crystal; case; theory; Zr-N bond length (bond that breaks during the reaction) [Å]; Zr-N Mayer bond order (bond broken by the reaction); H-N bond length (bond that breaks during the reaction) [Å]; H-N Mayer bond order (bond broken by the reaction); Zr-N bond distance (bond that forms during the reaction) [Å]; Mayer bond index of the Zr-N bond that the reaction creates
product complex of the gas-phase reaction Zr(N(CH3)2)4 + cyclo[NHSiH2NHSiH2] → Zr(cyclo[NSiH2NHSiH2])(N(CH3)2)3 + HN(CH3)2; "singlet; second reactant: a molecular model of a silazane ring of two Si; surface modeled: silicon nitride"; ωB97X-D3(BJ); 2.42; 0.33; 2.83; 0.00; 2.02; 1.01